Simulation summary

DFT-PBEsol run on Sc4AsSb2Bi [P2/m], neutral Bi-on-Sc antisite (next to 1 As, 2 Bi and 3 Sb), 32-atom cell, from the pure elements finished: defect formation energy = 3.34 eV
MACE-MPA-0 (machine-learned potential) run on monoclinic Sn3Ge12Si [Pm], neutral Ge_Sn defect (next to 4 Ge), supercell size: 32 atoms, reference: pure elements finished: defect formation energy = -0.08 eV
DFT-PBEsol run on Sn5Ge4Si7 [Pm], neutral Ge vacancy (site 3 of 4), 32-atom cell, from the pure elements finished: defect formation energy = 0.36 eV
DFT-PBEsol run on tetragonal AlRh4La2Ge3 [P-4m2], neutral Rh_Ge defect (5-fold site), supercell size: 30 atoms, reference: pure elements finished: defect formation energy = 1.94 eV